Calculated properties

Q: What does r²SCAN+rVV10 give for Li$_2$TeS$_3$ [P2$_1$/c, no. 14]?
A: The ΔH$_f$ is -0.81 eV/atom.

Experiment gives KCaF3 (Pnma) a band gap of 10.86 eV.
Q: What does HSE06 give for cubic perovskite potassium calcium fluoride?
A: The calculated band gap E$_g$ is 8.37 eV.

Task: estimate the the study of adsorption in HSE06+D4 (starting from r²SCAN+rVV10's structures) result for the (010) surface of Y3Cu2Ga [Cmcm].
Answer: ΔE$_{ads}$ of H (HSE06-D4) -0.906 eV

Task: estimate the r2SCAN result for Cd2UO5 [C2/c].
Answer: bulk elastic modulus 113 GPa

Task: estimate the r²SCAN+U ΔSCF, scaled to measurement result for LaSiO$_3$F [P$\bar{6}$2c, no. 190].
Answer: estimated position of the lowest-energy 4f–5d absorption of trivalent cerium 4.53 eV

Task: estimate the r²SCAN+U result for NaVSi$_2$O$_6$ (110) [C2/c, no. 15].
Answer: H$_2$O adsorption energy at a metal or metalloid cation site -1.13 eV, NH$_3$ adsorption energy at a metal or metalloid cation site -1.17 eV and E$_{ads}$(H$_2$O) − E$_{ads}$(NH$_3$) on a metal or metalloid ion 0.03 eV

Q: What does r2SCAN give for the Hf-Nb-Sn compound HfNbSn [Cmce, no. 64]?
A: The density is 10.34 g/cm3, the formation energy with respect to competing phases is -3 meV/atom, the cohesive energy is 5.70 eV/atom and the density of states at the Fermi level is 0.43 per eV per atom.

Task: estimate the r²SCAN+rVV10 result for the (111) face of sodium yttrium sulfide NaYS$_4$ [P4/nbm, no. 125].
Answer: specific surface energy 0.67 J m-2

Task: estimate the r2SCAN result for a Fe interstitial defect (Fe$_{i}$) in high-temperature Ru$_2$Ge$_3$.
Answer: binding energy of a single interstitial Fe atom -2.18 eV, lattice volume expansion due to a single iron interstitial 11.0 Å^3 and change in the cell's net magnetic moment due to a single iron interstitial 2 μB

Q: What does r2SCAN give for PtSnO4 [I41md]?
A: The calculated direct gap E$_g$^dir is 1.30 eV.

Task: estimate the r2SCAN result for Cu as a dilute alloying solute in vanadium copper carbide V$_{15}$CuC$_8$ [Cm, no. 8].
Answer: dissolution energy of the dopant 2.37 eV, dissolution energy per dopant atom at saturation 2.37 eV, dopant relaxation volume -0.1 Å^3 and solute-vacancy binding energy 1.34 eV

Task: estimate the r2SCAN result for Ti5MoN6 [P-3m1].
Answer: density 6.07 g/cm3, formation energy with respect to competing phases 54 meV/atom, cohesive energy 6.47 eV/atom and density of states at the Fermi level 0.47 per eV per atom

Task: estimate the r²SCAN+rVV10 result for Ba3CaNb2O9 [P-3m1].
Answer: density 5.93 g/cm3, formation energy with respect to competing phases -60 meV/atom and cohesive energy 6.52 eV/atom

Q: What does r2SCAN give for the titanium antimonide Ti$_8$Sb [I4/mmm, no. 139]?
A: The ΔH$_f$ is -0.15 eV/atom.

Q: What does HSE06 give for CaTa2O4 [Pbcm]?
A: The net magnetization is 0.00 μB per atom.

Task: estimate the the study of adsorption in the RPA (on RPBE's orbitals and r²SCAN's structures) result for zircon-type NbBO$_4$ (101) (sites: 1).
Answer: ΔE$_{ads}$ of OH at the RPA level 1.99 eV

Q: What does HSE06 give for GaSBr$_7$ [Pc, no. 7]?
A: The calculated band gap E$_g$ is 3.10 eV.

Q: What does r2SCAN give for FeCo2Sn3 [Cmmm]?
A: The shear modulus of elasticity is 58 GPa and the E is 149 GPa.

Task: estimate the r2SCAN result for the (301) face of Ba-Sn compound Ba$_3$Sn$_2$ [P4/mbm, no. 127].
Answer: work function Φ 2.61 eV

Task: estimate the r2SCAN result for the hafnium titanium oxide HfTi$_2$O [Cmmm, no. 65].
Answer: density 8.31 g/cm3, formation energy with respect to competing phases -45 meV/atom, cohesive energy 6.20 eV/atom and density of states at the Fermi level 0.48 per eV per atom

Task: estimate the r2SCAN result for the Y-Pt-Zn compound Y$_2$PtZn [P2$_1$/m, no. 11].
Answer: mean atomic volume 22.6 Å³/atom

Q: What does r2SCAN give for rock-salt zinc sulfide (211) (remark: perhaps lowered by a distortion)?
A: The specific surface energy is 0.28 J m-2.

Task: estimate the r2SCAN result for interstitial Ni in MgB9N [R-3m].
Answer: binding energy of a single interstitial Ni atom -3.08 eV, lattice volume expansion due to a single nickel interstitial 7.7 Å^3 and change in the cell's net magnetic moment due to a single nickel interstitial 0.00 μB

Q: What does r²SCAN+U give for yavapaiite-type BaMo(PO$_4$)$_2$?
A: The net magnetization is 0.00 μB per atom.